DFT results

| Compound | Symmetry | Case | Functional | Remark | Result |
|---|---|---|---|---|---|
| Ti<sub>2</sub>BaAs<sub>2</sub>O | No. 123 | - | r²SCAN | - | maximum local moment m<sub>max</sub> 0.43 μB; μ_0M_s 0.00 T; unsigned degree of spin polarisation at E<sub>F</sub> 0.00 % |
| (0001) Al<sub>3</sub>Fe<sub>14</sub>Dy<sub>2</sub> surface | No. 160 | - | r²SCAN | - | surface energy γ 2.05 J/m^2 |
| TiNbC2 | R-3m | (01-18) surface | r²SCAN | - | H<sub>2</sub>O adsorption energy ΔE<sub>ads</sub> in the molecular state from r2SCAN -0.62 eV |
| (100) Co<sub>6</sub>Y<sub>12</sub>Si surface | No. 204 | - | r²SCAN | - | surface energy γ 1.21 J/m^2 |
| Ga7 Nd8 Ni1 O24 | P-1 | - | r²SCAN+U | 4f levels left out | calculated band gap 0.66 eV |
| Sc<sub>4</sub>CN | No. 10 | F<sub>i</sub> | r²SCAN | - | binding energy of a single interstitial F atom 5.39 eV; relaxation volume Ω<sub>rel</sub> of an interstitial fluorine atom 6.6 Å3; net spin moment change of the simulation cell after inserting one fluorine atom 1.07 μB |
| IrZnIn | Pmmm | (111) surface | r²SCAN | - | surface energy γ 1.27 J/m^2 |
| FeNi3Be2 | P4/mmm | - | r²SCAN | - | crystallographic density D<sub>x</sub> 7.28 g/cm³; energy relative to competing phases 12 meV per atom; cohesive energy of the solid 4.69 eV per atom; DOS(E<sub>F</sub>) 0.34 per eV per atom |